r²SCAN+rVV10 gives Zr2KSe4 [P21/m, No. 11] a degree of elongation of the equilibrium particle shape of 1.01, a flatness of the minimum-surface-energy crystal shape of 1.43, a fractional area of the dominant set of symmetry-equivalent faces on the Wulff polyhedron of 32 %, a weighted surface energy of the Wulff shape of 0.44 J m-2, a formation energy of a 5 nm nanoparticle of -1.529 eV/atom and an equilibrium morphology sphericity of 0.88.